| formula | space group | case | functional | remark | substitution energy E_sub [eV] |
|---|---|---|---|---|---|
| ordered Ga0.5Al0.5N | P3m1, No. 156 | C_{N} center (site 3 of 6), 1/24 substitution | RPBE | doubtful: it includes the strain energy of another functional's geometry | 4.1 |
| beta-Ge3N4 | P6_3/m, No. 176 | B_{Ge} center, 1/12 substitution | DFT-PBE | - | 0.5 |